Simulation summary

The V_Al⁰ defect in Ni₂ZnAl₂ (#164) (30-atom supercell) was studied in PBEsol, where its density of states within about 0.4 eV of the Fermi energy equals 0.470 states/eV per atom.